At the DFT-LDA level, orthorhombic SrYAgSSe2 (Cmcm, no. 63) (remark: doubtful: it includes the strain energy of another functional's geometry) shows a ΔEf of -1.6 eV/atom.